First-principles data

When rhombohedral ZnAlAsSe in R3m, #160 is calculated with r²SCAN, the bulk elastic modulus is 70 GPa. When triclinic C16H15N3 in P-1, #2 is calculated with HSE06, the calculated minimum vertical gap between the valence and conduction bands is 3.07 eV.